Within GFN1-xTB (tight binding), In$_4$PAs$_2$Sb (Pmm2) (-1.2% equibiaxial strain in (001)) is found to have an elastic strain energy of 1.200 meV per atom and a mean in-plane normal stress in the tension-positive convention of -0.564 GPa.